First-principles data

Q: What does DFT-r2SCAN give for the rubidium barium fluoride RbBaF3 in Pnma?
A: The volume is 23 Å³/atom.

Task: estimate the DFT-PBE result for the (010) surface of Ba3Si4 in Immm.
Answer: surface energy 0.3 J/m2

Task: estimate the DFT code (r2SCAN) result for the Y3Si5/Si interface at a doping concentration of 3 × 10²⁰ cm⁻³.
Answer: electron barrier 0.0840 eV, Fermi level's depth in the slab's own bands 0.00 eV and log10 of the n-type contact resistivity -9.34 Ω cm²

Task: estimate the r2SCAN+rVV10 result for Hg2Zr3Te8 in R-3m.
Answer: density 6.56 g/cm³, energy above competing phases 100 meV/atom, cohesive energy 3.72 eV/atom and states at Fermi level 0.10 per eV per atom

Task: estimate the DFT-r2SCAN result for TlScF6 in R-3.
Answer: hole mass in the heaviest direction 10.68 mₑ, holes' distance to the next band at their edge 0.14 eV, electrons' least distance to the next band, among the states near their edge 3.17 eV and holes' least distance to the next band, among the states near their edge 0.03 eV

Q: What does r2SCAN+rVV10 give for ThTeO4 in Pca2_1?
A: The density is 8.09 g/cm³, the energy above competing phases is 27 meV/atom and the cohesive energy is 6.05 eV/atom.

Task: estimate the r2SCAN+rVV10 result for the barium beryllium selenide BaBe3Se4 in C2/m.
Answer: net magnetic moment 0.0 μB/atom

Q: What does our DFT code (PBEsol) give for Si: the Si(001) surface with 1 B and 2 Si added, structure 16b41f?
A: The energy from the start is -2.40 eV.

Q: What does RPBE adsorption energies and vibrations in a desorption rate by detailed balance give for a layer of Pt3Sn on the (0001) face of ruthenium (strain +1%, temperature 150 °C)?
A: The desorption temperature is 172 K.

Q: What does VASP (PBE) give for NiSi2 on Si, type A, doped to 3 × 10²⁰ cm⁻³?
A: The electron barrier is 0.312 eV, the Fermi level's depth in the slab's own bands is 0.00 eV, the log10 of the n-type contact resistivity is -9.11 Ω cm² and the log10 of the p-type contact resistivity is -8.88 Ω cm².

Task: estimate the r2SCAN+rVV10 result for Cd(OH)2·H2O in P21/m.
Answer: net magnetic moment 0.0 μB/atom

Task: estimate the DFT-r2SCAN result for CeThN2BrCl in P4mm.
Answer: density 7.09 g/cm³ and cohesive energy 5.88 eV/atom

Task: estimate the DFT-r2SCAN result for sodium fluoride (NaF) in P6_3/mmc.
Answer: density 2.86 g/cm³, energy above competing phases 46 meV/atom and cohesive energy 3.88 eV/atom
As measured, NaF (NaCl type, Fm-3m) has a cohesive energy of 3.96 eV per atom. As measured, NaF (villiaumite, Fm-3m) has a density of 2.78 g/cm³.

Q: What does rev-vdW-DF2 give for the cesium bismuth telluride Cs6BiTe in Amm2?
A: The net magnetic moment is 0.0 μB/atom.

Task: estimate the DFT-r2SCAN result for DyThAsS2(1 0 0) surface in Pnma (remark: 4f levels left out).
Answer: ionization energy 5.3 eV

Q: What does DFT-r2SCAN give for the (21-30) face of copper monosulfide (CuS) in P6_3mc?
A: The surface energy is 0.6 J/m2.

Task: estimate the r2SCAN+U ΔSCF estimate (by force constants at a structure that a learned potential relaxed and DFT didn't) result for CsKSi2H6 in R-3m.
Answer: estimated Stokes shift of Eu²⁺ 0.50 eV and estimated width of Eu²⁺'s emission band at 300 K 296 meV

Task: estimate the DFT-r2SCAN result for LiSiBO4 in I-4.
Answer: bulk modulus 102 GPa

Task: estimate the DFT-PBEsol result for H(i) in hafnium iridium boride HfIr3B4 in P6_3/m.
Answer: binding energy of one added H atom -1.42 eV, volume that one added H atom takes up 3.7 Å³ and change of the cell's net moment with one H atom added 0.00 μB

Q: What does DFT-PBE give for HO–Si–Si–CN dimers?
A: The strain and crowding energy is -0.07 eV per dimer and the ionisation energy is 6.27 eV.

Q: What does DFT-r2SCAN give for the lithium magnesium tantalum oxide Li3MgTaO5 in P-1?
A: The density is 5.42 g/cm³, the energy above competing phases is 20 meV/atom and the cohesive energy is 5.60 eV/atom.

Task: estimate the DFT-PBE result for the Ba-Ca-Au compound BaCa3Au4 in P4/mmm.
Answer: net magnetic moment 0.0 μB/atom

Q: What does DFT (LDA) give for the protactinium iridium boride PaIr3B2 in P6/mmm?
A: The computed band gap is 0.0 eV.

Q: What does DFT-r2SCAN give for ThSi2N2 in P-3m1?
A: The bulk modulus is 147 GPa.

Task: estimate the VASP (PBEsol with hybrid band edges) result for magnesium-doped GaAs with a dopant concentration of 10^18.3 cm⁻³, annealed at 475 °C after growth at 475 °C, an anion share of 0 and a hydrogen partial pressure of 10^−1 bar.
Answer: log10 of the holes per cm³ 17.59, acceptor level 0.0203 eV, log10 of the compensating charge per cm³ 17.76 and supersaturation 0.276 eV

Q: What does r2SCAN+U ΔSCF, scaled to measurement give for SrSiF6 in R-3m?
A: The energy of Eu²⁺'s lowest 4f-5d absorption is 4.04 eV and the energy of Eu²⁺'s 5d-4f emission is 3.55 eV.

Task: estimate the optB86b-vdW result for TaIrTe4 in Pmn21.
Answer: exfoliation energy 26.2 meV/Å²

Q: What does DFT-r2SCAN give for the (110) surface of Tm3Cu4Si4 in Immm (remark: on (110), with the saddle 0.35 eV below the gas)?
A: The barrier to splitting gaseous NH3 in r2SCAN is 0.00 eV.

Task: estimate the DFT code (r2SCAN) result for magnesium-doped AlN with a dopant concentration of 10^16.1 cm⁻³, annealed at 600 °C after growth at 1100 °C, an anion share of 1 and a hydrogen partial pressure of 10^0 bar (remark: hydrogen from H2 or its compound with the anion, whichever gives it the lower chemical potential).
Answer: Fermi level at 300 K 0.278 eV and acceptor level 0.309 eV

Task: estimate the r2SCAN+rVV10 result for the (0001) face of barium germanate (BaGeO3) in R-3.
Answer: semilocal ionisation energy 2.31 eV and semilocal electron affinity -1.56 eV

Task: estimate the DFT-r2SCAN result for the Mg-Pd-Pt compound Mg3Pd2Pt in Cmmm.
Answer: formation energy -0.8 eV/atom

Q: What does DFT-r2SCAN give for bcc vanadium?
A: The formation energy is 0.0 eV/atom.